Simulation summary

DFT-r2SCAN run on monoclinic InZn2AgSe4 [Pm] finished: cell volume per atom = 25.3 Å^3/atom
MACE-MPA-0 (machine-learned potential) run on cubic PbCaGe2O6 [Fm-3m] finished: compression modulus = 173 GPa
DFT-HSE06 run on tetragonal Al2GeSe [I-42d], -1.6% biaxial strain parallel to (001) finished: computed bandgap = 1.71 eV
DFT-PBEsol run on tetragonal Mo5Mn4Ta [P4/mmm] finished: computed bandgap = 0.00 eV